First-principles data

BiSb3S2Se2Te2 in Pm
functional: HSE06+D3
calculated direct band gap: 0.736 eV

orthorhombic CS2 in No. 62
functional: rev-vdW-DF2
calculated direct band gap: 3.276 eV

monoclinic CdBH5 in No. 15
functional: DFT-PBEsol
calculated direct band gap: 2.265 eV

triclinic ordered Si0.5Ge1.5N2O in No. 1, +4.5% biaxial strain in the (001) plane, other dimensions held
functional: B1WC
calculated direct band gap: 3.910 eV

anticotunnite Li2O, at 8 GPa
functional: LAK
calculated direct band gap: 8.072 eV

triclinic SnGe2C3Si2 in No. 1, -1.2% biaxial strain in the (001) plane
functional: r2SCAN0
calculated direct band gap: 1.424 eV

monoclinic CsInAs in No. 12
functional: r2SCANh
calculated direct band gap: 1.588 eV

tetragonal Sr4Sb2S in No. 139
functional: DFT-HSE06
calculated direct band gap: 1.511 eV
hole effective mass (harmonic mean over directions): 0.342 m0